Calculated properties

Formula	Case	Functional	Remark	Final-state (FS) bond length of the new Ru–N bond [angstrom]
native-oxide model for ruthenium consisting of a disordered RuO2 layer on Ru(0001) with 3.8 OH per square nanometre	reaction OH* + aniline → NHPh* + H2O, 1.57 nm² surface unit cell	r2SCAN+rVV10	one patch of a glass that a learned potential made	2.00
a-Si3N4 surface at coverages of 4.3 nm⁻² for F and 4.3 nm⁻² for NH	reaction Ru(tmm)(CO)3 → Ru(tmm)(CO)2* + CO (Ru(tmm)(CO)3 = tricarbonyl(trimethylenemethane)ruthenium), 1.16 nm² surface unit cell	r2SCAN+rVV10	its edge-sharing tetrahedra may be unusually reactive; one patch of a glass that a learned potential made; the slab has a lower form	2.38
AlN(0001) with three NH2 and one NH3 per four surface Al atoms	reaction N-H* + Ru(EtCp)(NC4H4) → N-Ru(NC4H4)* + EtCpH (Ru(EtCp)(NC4H4) = (ethylcyclopentadienyl)(pyrrolyl)ruthenium), 1.00 nm² surface unit cell	r2SCAN+rVV10	a structure isn't fully relaxed; the polar slab has an unscreened field	2.02